With optB88-vdW, we obtain for IrRhAl2 (P4/mmm) a N(E) within ~0.2 eV of E<sub>F</sub> of 0.275 states/eV per atom and a mean Fermi speed of 4.447 10⁵ m/s.